Compound  Symmetry  System  Theory  Substitution energy E_sub [eV]
Nb4VN5  P-6m2, no. 187  substitutional hydrogen on the nitrogen site (site 2 of 3), 1 of 20 replaced  r2SCAN+D3(BJ)  4.82